Calculated properties

compound  space group  system  functional  remark  formation energy [eV atom⁻¹]  measured
NbWS4  -  sheet  RPBE  doubtful: it includes the strain energy of another functional's geometry  -0.85  -
Ba3Ti2SnO9  Cmmm  -  r²SCAN  doubtful: it includes the strain energy of another functional's geometry  -3.09  -
AgPt  No. 187  -  PET-OMat-S (machine-learned potential)  -  -0.05  -
ZnSiO3  Pbcm  -  r²SCAN  -  -2.44  ZnSiO3 (phase not stated): formation enthalpy -1232 kJ/mol, or -2.554 eV/atom (298 K)
ZrSnSe4  P-4m2  -  LDA  doubtful: it includes the strain energy of another functional's geometry  -0.65  -
Nb6CN2  No. 162  P-31m-type order, 33% pairs of dissimilar atoms  WC  doubtful: it includes the strain energy of another functional's geometry  -0.92  -
La2ScAlO6  No. 87  -  GGA-PBEsol  -  -3.52  -
Ce3ZrO8  No. 123  initial space group P-4m2  r²SCAN  doubtful: it includes the strain energy of another functional's geometry  -3.69  -